DFT results

P2₁/m V₂O₅(001)/P3̄m1 Ge₂Sb₂Te₅(0001)
functional: r2SCAN+rVV10 with HSE06 band edges
valence band offset of V₂O₅ with respect to Ge₂Sb₂Te₅: -2.55 eV
conduction band offset of V₂O₅ with respect to Ge₂Sb₂Te₅: -0.0498 eV

Fm-3m LiF(100) on P42/nmc ZrO2(001)
functional: r2SCAN+rVV10 with HSE06 band edges
valence band offset of LiF with respect to ZrO₂: -1.70 eV
conduction band offset of LiF with respect to ZrO₂: 4.45 eV

Pnma Ba₃GeO(010)/Fm3̄m SrO(100)
functional: r2SCAN+rVV10 with HSE06 band edges
valence band offset of Ba₃GeO with respect to SrO: 3.50 eV
conduction band offset of Ba₃GeO with respect to SrO: -0.697 eV

P3̄m1 Nd₂O₃(0001)/P3̄m1 Er₂O₂Se(0001)
functional: r2SCAN+rVV10 with HSE06 band edges
remark: 4f levels left out
valence band offset of Nd₂O₃ with respect to Er₂O₂Se: -2.44 eV
conduction band offset of Nd₂O₃ with respect to Er₂O₂Se: -0.146 eV

Fm3̄m SrTe(100)/P2₁/c TaON(100)
functional: r2SCAN+rVV10 with HSE06 band edges
valence band offset of SrTe with respect to TaON: 2.47 eV
conduction band offset of SrTe with respect to TaON: 1.59 eV

Ibam SiS₂(100)/Pn3̄m SiC₂N₄(111)
functional: r2SCAN+rVV10 with HSE06 band edges
valence band offset of SiS₂ with respect to SiC₂N₄: 0.600 eV
conduction band offset of SiS₂ with respect to SiC₂N₄: -1.09 eV

C2/c SrAl₄O₇(001)/I4̄ BPO₄(100)
functional: r2SCAN+rVV10 with HSE06 band edges
valence band offset of SrAl₄O₇ with respect to BPO₄: 1.84 eV
conduction band offset of SrAl₄O₇ with respect to BPO₄: -2.20 eV

Fm-3m LaN(100) on I4/mmm Sr2ZnN2(001)
functional: r2SCAN+rVV10 with HSE06 band edges
valence band offset of LaN with respect to Sr₂ZnN₂: 0.146 eV
conduction band offset of LaN with respect to Sr₂ZnN₂: -0.833 eV

I4/mcm KN₃(001)/Fm3̄m PbS(100)
functional: r2SCAN+rVV10 with HSE06 band edges
valence band offset of KN₃ with respect to PbS: -2.94 eV
conduction band offset of KN₃ with respect to PbS: 2.14 eV

Pnma GdScO₃(100)/I4/mmm BaO₂(001)
functional: r2SCAN+rVV10 with HSE06 band edges
remark: 4f levels left out
valence band offset of GdScO₃ with respect to BaO₂: -0.625 eV
conduction band offset of GdScO₃ with respect to BaO₂: 1.80 eV

Pmc21 InGaN2(010) [wurtzite (10-10)] on I41/a CaMoO4(001)
functional: r2SCAN+rVV10 with HSE06 band edges
valence band offset of InGaN₂ with respect to CaMoO₄: 2.92 eV
conduction band offset of InGaN₂ with respect to CaMoO₄: -0.301 eV

Pbcm CaNb₂O₄(100)/I4̄2d CuAlTe₂(001)
functional: r2SCAN+rVV10 with HSE06 band edges
valence band offset of CaNb₂O₄ with respect to CuAlTe₂: 0.265 eV
conduction band offset of CaNb₂O₄ with respect to CuAlTe₂: 0.247 eV

P2₁3 RuSi(100)/Fm3̄m RbH(100)
functional: r2SCAN+rVV10 with HSE06 band edges
valence band offset of RuSi with respect to RbH: 3.08 eV
conduction band offset of RuSi with respect to RbH: -0.122 eV

P2/c ScTaO₄(010)/R3̄c RhF₃(011̄2)
functional: r2SCAN+rVV10 with HSE06 band edges
valence band offset of ScTaO₄ with respect to RhF₃: 0.0593 eV
conduction band offset of ScTaO₄ with respect to RhF₃: 2.65 eV

P6̄m2 GaSe(0001)/P6₃/mmc Al₅C₃N(0001)
functional: r2SCAN+rVV10 with HSE06 band edges
valence band offset of GaSe with respect to Al₅C₃N: -0.633 eV
conduction band offset of GaSe with respect to Al₅C₃N: -1.15 eV

F-43m GaN(100) on Pmc21 ScAlN2(010) [wurtzite (10-10)]
functional: r2SCAN+rVV10 with HSE06 band edges
valence band offset of GaN with respect to ScAlN₂: 0.751 eV
conduction band offset of GaN with respect to ScAlN₂: -0.455 eV

Fm-3m K2S(111) on Pnnm FeAs2(010)
functional: r2SCAN+rVV10 with HSE06 band edges
valence band offset of K₂S with respect to FeAs₂: 0.365 eV
conduction band offset of K₂S with respect to FeAs₂: 2.40 eV

I4/mmm Ba2ZnN2(001) on Pm-3m BaSnO3(100)
functional: r2SCAN+rVV10 with HSE06 band edges
valence band offset of Ba₂ZnN₂ with respect to BaSnO₃: 2.04 eV
conduction band offset of Ba₂ZnN₂ with respect to BaSnO₃: 0.641 eV

F4̄3m ZnTe(100)/P4/nmm BiOCl(001)
functional: r2SCAN+rVV10 with HSE06 band edges
valence band offset of ZnTe with respect to BiOCl: 3.23 eV
conduction band offset of ZnTe with respect to BiOCl: 1.90 eV

P3₂21 SiO₂(011̄1)/Pm3̄m RbAu(110)
functional: r2SCAN+rVV10 with HSE06 band edges
valence band offset of SiO₂ with respect to RbAu: -5.14 eV
conduction band offset of SiO₂ with respect to RbAu: 2.54 eV

Ibam Ba₂ZnBi₂(011)/P6₃/m Si₃N₄(112̄0)
functional: r2SCAN+rVV10 with HSE06 band edges
valence band offset of Ba₂ZnBi₂ with respect to Si₃N₄: 4.83 eV
conduction band offset of Ba₂ZnBi₂ with respect to Si₃N₄: -0.930 eV

F4̄3m BAs(110)/Pm3̄m BaSnO₃(110)
functional: r2SCAN+rVV10 with HSE06 band edges
valence band offset of BAs with respect to BaSnO₃: 2.73 eV
conduction band offset of BAs with respect to BaSnO₃: 1.90 eV

Ibam SiSe₂(010)/Fd3̄m Si(100), coincidence cell 2
functional: r2SCAN+rVV10 with HSE06 band edges
valence band offset of SiSe₂ with respect to Si: -1.51 eV
conduction band offset of SiSe₂ with respect to Si: 0.0304 eV

I4/mmm BaO₂(001)/Fd3̄m MgAl₂O₄(100)
functional: r2SCAN+rVV10 with HSE06 band edges
valence band offset of BaO₂ with respect to MgAl₂O₄: 2.43 eV
conduction band offset of BaO₂ with respect to MgAl₂O₄: -0.980 eV

Pmc21 ScAlN2(010) [wurtzite (10-10)] on P-6m2 GaSe(0001)
functional: r2SCAN+rVV10 with HSE06 band edges
valence band offset of ScAlN₂ with respect to GaSe: 0.541 eV
conduction band offset of ScAlN₂ with respect to GaSe: 2.97 eV

I-42d CuInS2(110) on F-43m AlAs(110)
functional: r2SCAN+rVV10 with HSE06 band edges
valence band offset of CuInS₂ with respect to AlAs: -0.0969 eV
conduction band offset of CuInS₂ with respect to AlAs: -0.888 eV

P3̄m1 La₂O₃(0001)/Fdd2 Sr₃As₄(010)
functional: r2SCAN+rVV10 with HSE06 band edges
valence band offset of La₂O₃ with respect to Sr₃As₄: -2.57 eV
conduction band offset of La₂O₃ with respect to Sr₃As₄: 1.58 eV

Fm3̄m PbS(100)/Cmme Pb₂OClF(001), coincidence cell 2
functional: r2SCAN+rVV10 with HSE06 band edges
valence band offset of PbS with respect to Pb₂OClF: 2.37 eV
conduction band offset of PbS with respect to Pb₂OClF: -0.525 eV

Ia3̄ In₂O₃(100)/I4/mmm CaO₂(001)
functional: r2SCAN+rVV10 with HSE06 band edges
valence band offset of In₂O₃ with respect to CaO₂: -0.712 eV
conduction band offset of In₂O₃ with respect to CaO₂: -3.22 eV

P31c Si₃N₄(101̄0)/Pna2₁ ZnGeN₂(010)
functional: r2SCAN+rVV10 with HSE06 band edges
valence band offset of Si₃N₄ with respect to ZnGeN₂: 0.409 eV
conduction band offset of Si₃N₄ with respect to ZnGeN₂: 3.29 eV

P63mc InN(10-10) on I-42m Cu2HgGeS4(001)
functional: r2SCAN+rVV10 with HSE06 band edges
valence band offset of InN with respect to Cu₂HgGeS₄: -0.312 eV
conduction band offset of InN with respect to Cu₂HgGeS₄: -0.711 eV

Immm LiC(101) on Fd-3m Si(100), fit 3
functional: r2SCAN+rVV10 with HSE06 band edges
valence band offset of LiC with respect to Si: -3.28 eV
conduction band offset of LiC with respect to Si: 0.244 eV